DFT results

211 MAX phase AlTa₂C, -1% biaxial strain in the (11-20) plane by r2SCAN → DOS near E_F (about ±0.2 eV) 0.308 states/eV per atom, elastic strain energy 3.648 meV/atom, average in-plane normal stress (+ tensile, − compressive) -4.043 GPa